DFT results

MgScReO6 (P-1) | r²SCAN+rVV10 | energy of formation: -2.58 eV/atom
Cs2CoS3 (C2/m) | r²SCAN | energy of formation: -0.90 eV/atom
Gd3AuO6 (P-1) | r²SCAN | energy of formation: -2.90 eV/atom
Hg3S2F2 (I213) | r²SCAN+rVV10 | energy of formation: -0.92 eV/atom